DFT results

P_In near the interface of pseudomorphic In₀.₅Ga₀.₅As on InP(001), interface 1, 3.8 Å into InP, 4×P coordination | HSE (remark: one site in one model; this method missed its lab check) | energy of the +2/+1 transition level relative to the valence-band edge of In₀.₅Ga₀.₅As: 0.43 eV | trap depth below the In₀.₅Ga₀.₅As conduction band edge, +2/+1 transition: 0.08 eV | energy of the +2/+1 transition level relative to the valence-band edge of InP: 0.89 eV | trap depth below the InP conduction band edge, +2/+1 transition: 0.43 eV
As vacancy decorated with 2 H near the interface of Al₂O₃ on an As-terminated In₀.₅Ga₀.₅As(001) substrate, 1.1 Å below the upper Al₂O₃/As-terminated In₀.₅Ga₀.₅As(001) interface (interface 1), in the In₀.₅Ga₀.₅As | HSE (remark: one site in one model; one charge is only metastable; the passivant doesn't stay bonded at the defect; its depth differs with its charge; this method missed its lab check) | energy of the +5/+3 transition level relative to the valence-band edge of In₀.₅Ga₀.₅As: -0.42 eV | energy of the +4/+3 transition level relative to the valence-band edge of In₀.₅Ga₀.₅As: -1.04 eV | energy of the +3/+1 transition level relative to the valence-band edge of In₀.₅Ga₀.₅As: -0.42 eV | energy of the +2/+1 transition level relative to the valence-band edge of In₀.₅Ga₀.₅As: -1.24 eV
As vacancy near the interface of In₀.₅Al₀.₅As strained in-plane to the In₀.₅Ga₀.₅As(001) lattice, 0.7 Å into the In0.5Ga0.5As from interface 1, at a site bonded to 1 Al + 1 Ga + 2 In | HISS (remark: one site in one model; a metastable level in HSE06; the same calculation in HSE06 missed its lab check) | energy of the +3/+2 transition level relative to the valence-band edge of In₀.₅Ga₀.₅As: 0.15 eV